First-principles data

r²SCAN predicts that tetragonal Hg₂GeSnBi₄ (space group I4̄, tetragonal) has a D(E) averaged from about 0.2 eV below to about 0.2 eV above EF of 0.155 states/eV per atom.

r²SCAN gives hexagonal TiSi₂C₃ (space group P6₃mc, hexagonal) (under uniaxial strain of +3% in the [0001] direction, other dimensions fixed) a mean nearest-neighbour distance of 1.933 Å, a shortest center-to-vertex distance in the C coordination polyhedron of 1.915 Å and a d_max from C to its first coordination shell of 2.146 Å.

r²SCAN predicts that triclinic Ga₂MnSO₃ (space group P1, triclinic) (remark: not the ground state) has a formation enthalpy of -1.7 eV/atom.

r²SCAN gives tetragonal SnGeS₄ (space group I4̄, tetragonal) an orientationally averaged electronic relative permittivity εr,∞ of 5.200, a n_avg (long-wavelength limit, mean over directions) of 2.280 and a double refraction (ne − no) of 0.057.

r²SCAN gives tetragonal AlRh₂Ta (space group I4/mmm, tetragonal) an atomic volume of 15 Å³/atom.

rMS-RPBEl predicts that MoN2F4 (space group P-1) (+0.8% uniaxial strain along [100]) has a total magnetic moment per atom of 0.3 μB/atom.

PET-OMat-S+D3(BJ) (machine-learned potential) gives triclinic Ga₃AlS₆ (space group P1, triclinic) a Hill-averaged shear modulus GH of 28.02 GPa, a Young's modulus (Voigt–Reuss–Hill average) of 67.63 GPa, a highest Γ-point phonon frequency of the simulation cell of 492.5 cm-1, an energy relative to the composition-weighted average of Ga₂S₃ and Al₂S₃ in their Cc forms of 2.012 meV per atom, a Poisson's ratio νH in the Hill approximation of 0.207 and a polycrystalline longitudinal elastic wave velocity vl of 4.758 km s⁻¹.

GGA-PBEsol gives Ru2CuAl3 (space group Cmmm) a polycrystalline longitudinal elastic wave velocity vl of 6.662 km s⁻¹, a transverse sound velocity vt of the polycrystalline aggregate of 3.752 km s⁻¹ and an elastic Debye temperature θD of 528.0 K.

SCAN gives MgYPt2Si2 (space group P-3m1) an atomic volume of 17 Å³/atom.

optB88-vdW predicts that tetragonal ZnPdPtSc (space group I4̄m2, tetragonal) has an atomic volume of 16 Å³/atom.

HSEsol gives monoclinic PtMo₃ (space group P2/m, monoclinic) a D(E) averaged from about 0.4 eV below to about 0.4 eV above EF of 0.614 states/eV per atom.

r²SCAN+D3(BJ)-ATM predicts that B6Sb5P (space group P31m) (+4.5% shear strain between [11-20] and [0001]) (remark: doubtful) has a static dielectric constant of 11.